Simulation summary

According to LAK, oxygen vacancy in TiN(001)/amorphous Al$_2$O$_3$/TiN(001) capacitor stack with 5.2 nm⁻² of additional oxygen (1.9 Å from the outermost atomic plane of the electrode at interface 1, coordinated by 2 Al and 1 Ti, 8.6×10¹³ cm⁻²) (remark: one site in one model; includes a wider rearrangement of the stack; only its sign was checked against measurements) has a change in n-type Schottky barrier height, ΔSBH_n (positive with rising EWF) of -0.66 eV.